First-principles data

C2NTi3 (P-3m1, no. 164), uniaxially strained by +2.4% along [1-100] by DFT-HSE06 → theoretical band gap 0.00 eV
elpasolite F6InNaRb2 by GW (G0W0 from r2SCAN) → theoretical band gap 9.53 eV
LiZn9 (P4/mmm, no. 123) by DFT-HSE06 → theoretical band gap 0.00 eV
ordered RbBeBr2.5Cl0.5 (Cm, no. 8) by GW (G0W0 from HSE06) → theoretical band gap 7.08 eV